Computed values

MACE-MPA-0 (machine-learned potential) gives rhombohedral Li$_{12}$Ta$_{3}$BiO$_{16}$ (space group No. 160) a polycrystalline transverse sound velocity of 3.205 km/s and a θ$_{D}$^el of 491.2 K. DFT-PBEsol gives hexagonal VSn$_{2}$ (space group No. 180) a polycrystalline transverse sound velocity of 2.754 km/s and a θ$_{D}$^el of 340.8 K. SevenNet-l3i5 (machine-learned potential) gives orthorhombic Cu$_{2}$AlGaO$_{4}$ (space group No. 44) a polycrystalline transverse sound velocity of 3.353 km/s and a θ$_{D}$^el of 506.6 K. PET-OMat-S (machine-learned potential) predicts that monoclinic Pd$_{2}$Pt$_{5}$Au$_{3}$Ag (space group No. 8) has a polycrystalline transverse sound velocity of 1.451 km/s and a θ$_{D}$^el of 192.9 K. PET-OMat-S (machine-learned potential) predicts that Sn6Te3SeS4 (space group P1) has a polycrystalline transverse sound velocity of 1.371 km/s and a θ$_{D}$^el of 147.2 K. MACE-MPA-0 (machine-learned potential) predicts that rhombohedral Ba$_{2}$Sr$_{2}$IrS$_{6}$ (space group No. 155) has a polycrystalline transverse sound velocity of 1.776 km/s and a θ$_{D}$^el of 196.7 K. DFT (r2SCAN) predicts that orthorhombic BeZnTeSe (space group No. 26) has a polycrystalline transverse sound velocity of 2.635 km/s and a θ$_{D}$^el of 308.8 K. SevenNet-l3i5 (machine-learned potential) predicts that rhombohedral BaPbZr$_{2}$O$_{6}$ (space group No. 146) has a polycrystalline transverse sound velocity of 2.187 km/s and a θ$_{D}$^el of 285.1 K. PET-MAD-S 1.6 (machine-learned potential) gives tetragonal Ca$_{2}$Mg$_{3}$InZn$_{8}$ (space group No. 115) a polycrystalline transverse sound velocity of 2.219 km/s and a θ$_{D}$^el of 276.8 K. SevenNet-0 (machine-learned potential) gives cubic ScTi$_{3}$Co$_{16}$Au$_{4}$ (space group No. 215) a polycrystalline transverse sound velocity of 2.049 km/s and a θ$_{D}$^el of 292.4 K. hybrid DFT (HSE06) predicts that Pd5Ag2Au (space group Cmmm) has a polycrystalline transverse sound velocity of 1.714 km/s and a θ$_{D}$^el of 229.4 K. PET-MAD-S 1.6 (machine-learned potential) gives Ag3Pd2Sn (space group C2) a polycrystalline transverse sound velocity of 1.636 km/s and a θ$_{D}$^el of 213.1 K. PET-MAD-S 1.6 (machine-learned potential) predicts that orthorhombic Y$_{5}$ScRh$_{3}$Pd$_{3}$ (space group No. 44) has a polycrystalline transverse sound velocity of 2.102 km/s and a θ$_{D}$^el of 258.3 K. DFT (r2SCAN) predicts that tetragonal AlGaTe$_{5}$ (space group No. 82) has a polycrystalline transverse sound velocity of 1.837 km/s and a θ$_{D}$^el of 187.1 K. DFT (r2SCAN) predicts that La2Pd4Zn3Hg (space group C222) has a polycrystalline transverse sound velocity of 1.292 km/s and a θ$_{D}$^el of 160.6 K. PET-OMat-S (machine-learned potential) predicts that orthorhombic Cr$_{2}$Co$_{3}$Ni$_{3}$S$_{8}$ (space group No. 22) has a polycrystalline transverse sound velocity of 2.435 km/s and a θ$_{D}$^el of 313.2 K. PET-MAD-S 1.6 (machine-learned potential) predicts that orthorhombic TiAl$_{3}$Cu$_{12}$ (space group No. 42) has a polycrystalline transverse sound velocity of 2.861 km/s and a θ$_{D}$^el of 413.6 K. PET-OMat-S (machine-learned potential) predicts that La7YGe3Se5 (space group R3m) has a polycrystalline transverse sound velocity of 2.370 km/s and a θ$_{D}$^el of 255.4 K. MACE-MPA-0+D3(BJ) (machine-learned potential) predicts that CaMg3O12 (space group C2) has a polycrystalline transverse sound velocity of 3.626 km/s and a θ$_{D}$^el of 555.2 K. hybrid DFT (HSE06) predicts that orthorhombic W$_{2}$Ru$_{2}$CuNi$_{3}$ (space group No. 69) has a polycrystalline transverse sound velocity of 2.934 km/s and a θ$_{D}$^el of 420.7 K. DFT-PBEsol predicts that monoclinic Cs$_{2}$Al$_{2}$P$_{2}$S (space group No. 12) has a polycrystalline transverse sound velocity of 2.369 km/s and a θ$_{D}$^el of 259.9 K. MACE-MPA-0 (machine-learned potential) predicts that tetragonal CaPdPtAu$_{4}$ (space group No. 119) has a polycrystalline transverse sound velocity of 1.415 km/s and a θ$_{D}$^el of 177.8 K. PET-OMat-S (machine-learned potential) gives monoclinic Co$_{5}$Cu$_{3}$Al$_{2}$ (space group No. 6) a polycrystalline transverse sound velocity of 2.826 km/s and a θ$_{D}$^el of 414.0 K. MACE-MPA-0 (machine-learned potential) predicts that Ni5Ru3 (space group Amm2) has a polycrystalline transverse sound velocity of 3.111 km/s and a θ$_{D}$^el of 451.6 K.